{"compound": "LaOCl on ZrNBr", "method": "HSE06 with r²SCAN's spin-orbit shift", "calculated energy gap of ZrNBr [eV]": 2.58, "calculated energy gap of LaOCl [eV]": 5.90}
{"compound": "bilayer with YOI on top of MgPSe3", "method": "HSE06 with r²SCAN's spin-orbit shift", "calculated energy gap of MgPSe3 [eV]": 3.04, "calculated energy gap of YOI [eV]": 4.44}
{"compound": "BiTeCl on WSi2N4", "method": "HSE06 with r²SCAN's spin-orbit shift", "remark": "unreliable, as it has next to no gap", "calculated energy gap of WSi2N4 [eV]": 2.73, "calculated energy gap of BiTeCl [eV]": 1.54}
{"compound": "PtTe2 on GaGeTe", "method": "HSE06 with r²SCAN's spin-orbit shift", "calculated energy gap of GaGeTe [eV]": 1.58, "calculated energy gap of PtTe2 [eV]": 0.646}
{"compound": "BiOCl on PtTe2", "method": "HSE06 with r²SCAN's spin-orbit shift", "remark": "unreliable, as it has next to no gap", "calculated energy gap of PtTe2 [eV]": 0.646, "calculated energy gap of BiOCl [eV]": 3.51}
{"compound": "SnO on BiTeI", "method": "HSE06 with r²SCAN's spin-orbit shift", "calculated energy gap of BiTeI [eV]": 1.17, "calculated energy gap of SnO [eV]": 3.96}
{"compound": "WSTe on MoS2", "method": "HSE06 with r²SCAN's spin-orbit shift", "calculated energy gap of MoS2 [eV]": 2.07, "calculated energy gap of WSTe [eV]": 1.65}
{"compound": "bilayer with PdS2 on top of MgAl2Se4", "method": "HSE06 with r²SCAN's spin-orbit shift", "calculated energy gap of MgAl2Se4 [eV]": 2.10, "calculated energy gap of PdS2 [eV]": 2.21}
{"compound": "bilayer with BiOCl on top of MoS2", "method": "HSE06 with r²SCAN's spin-orbit shift", "calculated energy gap of MoS2 [eV]": 2.07, "calculated energy gap of BiOCl [eV]": 3.51}
{"compound": "bilayer with WSe2 on top of BiClTe", "method": "HSE06 with r²SCAN's spin-orbit shift", "calculated energy gap of BiClTe [eV]": 1.54, "calculated energy gap of WSe2 [eV]": 1.72}
{"compound": "bilayer with WSi2N4 on top of MoTeS", "method": "HSE06 with r²SCAN's spin-orbit shift", "calculated energy gap of MoTeS [eV]": 1.49, "calculated energy gap of WSi2N4 [eV]": 2.73}
{"compound": "bilayer with MoSe2 on top of MgAl2Se4", "method": "HSE06 with r²SCAN's spin-orbit shift", "calculated energy gap of MgAl2Se4 [eV]": 2.10, "calculated energy gap of MoSe2 [eV]": 1.79}